BEEF-vdW on rescaled rev-vdW-DF2 geometries gives Sc_Cu in CuAl$_{2}$(001) (θ phase, Al-terminated, site depth 1.0 Å) (Sc relaxes off the site) (remark: the same calculation in rev-vdW-DF2 missed its lab check on pure metals; a whole plane shifted sideways, so it may depend on the slab's size; reference state: in this small cell a structure with slid planes lies lower) a segregation energy ΔE$_{seg}$ referenced to a like site 3.5 Å beneath the surface (negative values favour this site) of -0.99 eV.

HISS predicts that an O vacancy near the interface of amorphous ZrO2 on amorphous SiO2 (5.7 Å into the amorphous ZrO2 from interface 2, at a site bonded to 3 Zr) (remark: one site in one model; a lower structure may be missing; the same calculation in HSE06 missed its lab check) has a (+2/+1) charge transition level above the a-ZrO$_{2}$ VBM of 3.87 eV.

PBE0-D3(BJ)/SMD//B3LYP-D4 gives the hydrolysis of the Ge-H bond of GeH(SiH$_{3}$)$_{2}$-H (a cluster model of SiGe) by water assisted by NH$_{3}$ in aqueous solution (3 further explicit waters, etchant at 1 mol/L, direct path with no adduct) (remark: this method missed its lab check; the change with temperature is unreliable; ωB97M-V's barriers for Ge and SiGe are far above those from measured etch rates) a log10 of the Eyring rate constant per bond (s⁻¹) at 80 °C and 1 M etchant of -8.5.

RPBE predicts that Si DB with Si_2O backbonding near the HfO$_{2}$/Si(001) interface (0.4 Å into the Si from interface 1, the upper (001) face of Si against HfO2, total charge 0, reaction: Si• + HCl → Si-Cl + H) (remark: one path at one site in one model; the released atom ends up bonded, not free; the path dips below its end; the products have a lower arrangement; not checked against measurements) has a final-state energy relative to the isolated neutral dangling bond and gas-phase HCl of 0.97 eV.

rev-vdW-DF2 gives AlCl3 on Al/Ni-terminated NiAl(110) with preadsorbed acac (2.4 nm⁻²) (1.64 nm² cell, acac: acetylacetonate) (remark: this method missed its lab check on clean surfaces; the clean surface's cell may differ in width) a change in adsorption energy relative to the clean surface (positive = weaker binding) of -0.05 eV.

r²SCAN gives (V_N + O) near the interface of polar-oriented GaN with overlying Si$_{3}$N$_{4}$ (1.4 Å into the GaN from interface 1, the Ga face, (0001), of GaN against Si3N4) (remark: one site in one model; not checked against measurements) an E$_{bind}$ of O (isolated-atom reference, positive = stable against loss of the atom), same charge +1 with and without the atom of 8.12 eV, a binding energy of O in the p-type limit (E$_{F}$ at the GaN VBM, free-atom reference, positive if bound) of 8.12 eV, an energy gain on capture of a neutral O atom from vacuum (Fermi level at the centre of the GaN gap, positive if exothermic) of 8.12 eV and an oxygen binding energy referenced to the isolated atom in the n-type limit (Fermi energy at the CBM of GaN, positive if favorable) of 8.12 eV.

ωB97X-D3(BJ) gives the abstraction reaction B(CH$_{3}$)$_{3}$ + Br → B(CH$_{2}$)(CH$_{3}$)$_{2}$ + HBr in the gas phase an entropy change of the reaction at 298 K and 1 bar of 31.6 J/(mol K) and a reaction zero-point energy change ΔE$_{ZPE}$ of -16.1 kJ/mol.

r²SCAN gives a Pt atom occupying a Ta lattice site (Pt$_{Ta}$) in Ta$_{2}$N [P-31m, No. 162] (remark: not checked against measurements) a heat of solution of platinum (references: bulk Pt and bulk Ta) of 2.45 eV.

HSE06 on r²SCAN geometries predicts that an O atom (bonded to 4 In; 2.61 Å from the defect) at interstitial H (charge +1; as a hydroxyl; nearest metals Zn at 2.4 Å, In at 2.6 Å, In at 2.7 Å, In at 3.0 Å and In at 3.1 Å) in amorphous In-Zn oxide (In:Zn = 5:1) (remark: such values missed their lab check; a learned potential made the glass) has a ¹⁷O NMR quadrupolar coupling parameter C_Q of 3.74 MHz.

r²SCAN+rVV10//rev-vdW-DF2 predicts that the surface step Mo(C$_{6}$H$_{6}$)(CO)$_{3}$* → Mo(cyclo[CCHCHCHCHCH])(CO)$_{3}$* + H* on an Mo(110) surface pre-dosed with 9.1 NH per nm² (1.75 nm² cell) (remark: the same calculation in rev-vdW-DF2 missed its lab check on clean surfaces' barriers; the layer rearranges into a lower form than its reference; the barrier may be too high, as the path starts above the reactants' lowest state; counts from the reactant's rearranged layer; the top may be too high, as its layer is in a higher form than the reactant's) has a transition-state energy relative to the adsorbed reactant of 1.67 eV.

DD-PBE0 on HSE06 geometries predicts that the H–Sr complex (H$_{i}$–Sr$_{Hf}$) in monoclinic HfO$_{2}$ [P2$_{1}$/c, No. 14] (charge 0, spin 1/2, about C1 symmetry, nucleus: Hf with 7 O at 2.02 to 2.44 Å, 2.03 Å from the atom with the most spin) (remark: this charge is never the stable one) has an integrated spin magnetization in the atom's Voronoi volume of -0.015 electrons.

rev-vdW-DF2 gives the band of the bend of CH bonded to two C and Ru (mixed with the C-C stretch of CH bonded to two C and Ru; umbrella of CH3 bonded to C; the highest in wavenumber of 5 such; 2 modes per cell) at the reacting site after the step O-H* + Ru(EtCp)2 → O-Ru(EtCp)* + EtCpH on hydroxylated α-Al$_{2}$O$_{3}$(0001) with a bridging OH density of 15.3 nm⁻² (1.4 nm² cell) (remark: not checked against measurements; the product may have lower forms) an integrated IR absorption intensity per cell, polarised along the surface normal of 0.3 km/mol.

LAK on r²SCAN geometries predicts that an In atom (bonded to 6 O; 3.70 Å from the defect) at an O vacancy holding two H (charge 0; as two H on metals; the missing O was bonded to 1 In, 1 Ga and 1 Zn; nearest metals Ga at 1.8 Å, Zn at 1.9 Å, In at 2.2 Å, Ga at 3.2 Å and Ga at 3.5 Å) in amorphous mixed oxide of indium, gallium and zinc in the atomic proportions 3:2:1 (remark: such values missed their lab check, which had only other elements; a learned potential made the glass; the sign means little, as η is near 1) has a ¹¹⁵In nuclear quadrupole coupling constant (C_Q) of 233 MHz.

PBEsol predicts that diffusion of the pair of substitutional As and a vacancy on Si sites along the (011) twin boundary in C54 TiSi2 (with a the shortest axis and c the longest) (remark: not checked against measurements) has an energy of the defect at the boundary minus that of the same defect in bulk TiSi$_{2}$ of -0.61 eV.

HISS gives P on Si's site with added H near the interface of pseudomorphic Si0.5Ge0.5 on Si(001) (3.4 Å into the Si from interface 1) (remark: one site in one model; the passivant doesn't stay bonded at the defect; its depth differs with its charge; not checked against measurements) an energy gain on capture of a neutral H atom from vacuum (Fermi level at the centre of the Si$_{0.5}$Ge$_{0.5}$ gap, positive if exothermic) of 1.15 eV and a hydrogen binding energy referenced to the isolated atom in the n-type limit (Fermi energy at the CBM of Si$_{0.5}$Ge$_{0.5}$, positive if favorable) of 1.64 eV.

LAK on r²SCAN geometries gives an O atom (bonded to 4 In; 2.59 Å from the defect) at an O vacancy holding two H (charge 0; as two H on metals; the missing O was bonded to 4 In; nearest metals In at 2.2 Å, In at 2.2 Å, In at 2.3 Å, In at 2.4 Å and Ga at 3.7 Å) in amorphous In-Ga oxide (In:Ga = 2:1) (remark: such values missed their lab check; a learned potential made the glass) a ¹⁷O NMR quadrupolar coupling parameter C_Q of 2.07 MHz.